First-principles data

Crystal, Space group, System, Functional, Remark, Surface energy [J/m²]
Ag1 La1 Mn2 O9 Sr3, P321, (112̄0) slab, r2SCAN+U, may be polar, 0.99
Bi2 Co3 Cu1 Sn1 Zr3, Imm2, "(103) slab, NM calculation", r2SCAN+rVV10, may be polar, 1.85
ScFePt2, P4/mmm, (111) surface, r2SCAN, -, 1.58
As2 Co2 Cs1, I4/mmm, "(001) slab, NM calculation", r2SCAN, -, 0.32
Ag2 S1 Te1 Tl2, P2₁/m, (100) slab, r2SCAN+rVV10, perhaps lowered by a distortion, 0.44
O6 Sc10 Se9, C2/m, (131̄) slab, r2SCAN+rVV10, -, 0.87
Cd3 La1 Pd2, P6/mmm, (101̄0) slab, r2SCAN, -, 0.88
Na2Cd3GeTe3Se3, P1, (111) surface, r2SCAN, -, 0.29
As1 Cs1 K1, P4/mbm, (100) slab, r2SCAN+rVV10, perhaps lowered by a distortion, 0.29
Bi1 Se3 Te1, P2₁/m, (001) slab, r2SCAN+rVV10, perhaps lowered by a distortion, 0.19
Hf3 O9 Sb2, C2, (111) slab, r2SCAN, -, 0.62
Ho6 O12 W1, R3̄, (213̄1) slab, r2SCAN, -, 1.09
Al2 Ge1 Nb1 Pt3 Ti2, Imm2, (010) slab, r2SCAN, -, 1.91
Ni1 O3 Pt1, R3c, (112̄0) slab, r2SCAN, -, 1.76
Al2 Ga1 O6 Sc1, Pna2₁, (011) slab, r2SCAN, -, 1.34
MgPdAs, F-43m, (111) surface, PBEsol, -, 0.92